Ga-Zn-O in the amorphous phase (Ga:Zn at. ratio 1:2), Ga atom (neighbours O at 1.83, 1.83 and 1.84 Å; nearest metal Zn at 2.91 Å; 1.91 Å from the defect) at an O vacancy (charge +1; the missing O was bonded to 3 Ga and 1 Zn; nearest metals Ga at 1.7 Å, Ga at 1.9 Å, Ga at 2.3 Å, Zn at 2.4 Å and Ga at 3.1 Å) by r2SCAN meta-GGA (remark: not checked against measurements; a learned potential made the glass; this method's Ga and In couplings were 30 to 70% too small in two measured radicals; the isotropic part lacks core polarization; this form is never the stable one in HSE06) => isotropic ⁶⁹Ga hyperfine interaction A_iso 399 MHz, ⁶⁹Ga hyperfine tensor principal component with the smallest absolute value 358 MHz, ⁶⁹Ga HFC tensor principal value of intermediate magnitude 360 MHz, ⁶⁹Ga hyperfine tensor eigenvalue of greatest magnitude 478 MHz
a-In–Ga–Zn–O with cation ratio In:Ga:Zn = 3:2:1, Ga atom (neighbours O at 1.81, 1.82 and 1.85 Å; nearest metal Zn at 2.99 Å; 1.72 Å from the defect) at an O vacancy with one H 3.3 Å away (charge 0; as H on metal; the missing O was bonded to 1 Ga and 3 Zn; the metals nearest to the vacant site are Ga at 1.7 Å, In at 1.9 Å, Zn at 2.2 Å, Ga at 3.3 Å and In at 3.8 Å) by HSE06 on r²SCAN geometries (remark: not checked against measurements; a learned potential made the glass; this method's Ga and In couplings were 30 to 70% too small in two measured radicals; the isotropic part lacks core polarization; this form is never the stable one in HSE06) => isotropic ⁶⁹Ga hyperfine interaction A_iso 788 MHz, ⁶⁹Ga hyperfine tensor principal component with the smallest absolute value 738 MHz, ⁶⁹Ga HFC tensor principal value of intermediate magnitude 740 MHz, ⁶⁹Ga hyperfine tensor eigenvalue of greatest magnitude 884 MHz
In-Ga-O in the amorphous phase (In:Ga at. ratio 1:5), Ga atom (neighbours O at 1.81, 1.88 and 2.00 Å; nearest metal Ga at 2.81 Å; 3.19 Å from the defect) with the most spin in its sphere at an O vacancy holding one H (charge 0; as H on metal; the missing O was bonded to 3 Ga; nearest metals Ga at 2.1 Å, Ga at 2.3 Å, Ga at 2.5 Å, Ga at 3.2 Å and In at 3.4 Å) by LAK on r²SCAN geometries (remark: not checked against measurements; a learned potential made the glass; the isotropic part lacks core polarization; this form is never the stable one in HSE06) => isotropic ⁶⁹Ga hyperfine interaction A_iso 2766 MHz, ⁶⁹Ga hyperfine tensor principal component with the smallest absolute value 2691 MHz, ⁶⁹Ga HFC tensor principal value of intermediate magnitude 2694 MHz, ⁶⁹Ga hyperfine tensor eigenvalue of greatest magnitude 2912 MHz
a-InGaZnO4 (low density, 5.24 g/cc), Ga atom (neighbours O at 1.79, 1.82 and 1.85 Å; H at 1.84 Å; nearest metal Ga at 3.29 Å; 1.83 Å from the defect) at an O vacancy holding one H (charge 0; as H on metal; the missing O was bonded to 2 Ga and 1 Zn; nearest metals Ga at 1.8 Å, Ga at 1.8 Å, In at 3.0 Å, Zn at 3.1 Å and Zn at 4.0 Å) by r2SCAN meta-GGA (remark: not checked against measurements; a learned potential made the glass; this method's Ga and In couplings were 30 to 70% too small in two measured radicals; the isotropic part lacks core polarization; this form is never the stable one in HSE06) => isotropic ⁶⁹Ga hyperfine interaction A_iso -9.5 MHz, ⁶⁹Ga hyperfine tensor principal component with the smallest absolute value -0.5 MHz, ⁶⁹Ga HFC tensor principal value of intermediate magnitude -13.7 MHz, ⁶⁹Ga hyperfine tensor eigenvalue of greatest magnitude -14.3 MHz
a-In–Ga–Zn–O with cation ratio In:Ga:Zn = 4:2:3, Ga atom (neighbours O at 1.84, 1.86 and 1.90 Å; nearest metal Zn at 3.14 Å; 1.94 Å from the defect) with the most spin in its sphere at an O vacancy holding one H (charge 0; as H on metal; the missing O was bonded to 1 In, 1 Ga and 2 Zn; nearest metals Zn at 1.8 Å, Ga at 1.9 Å, Zn at 2.1 Å, In at 2.6 Å and Zn at 3.3 Å) by LAK on r²SCAN geometries (remark: not checked against measurements; a learned potential made the glass; it may ionize in a larger cell; the isotropic part lacks core polarization; this form is never the stable one in HSE06) => isotropic ⁶⁹Ga hyperfine interaction A_iso 2515 MHz, ⁶⁹Ga hyperfine tensor principal component with the smallest absolute value 2450 MHz, ⁶⁹Ga HFC tensor principal value of intermediate magnitude 2451 MHz, ⁶⁹Ga hyperfine tensor eigenvalue of greatest magnitude 2645 MHz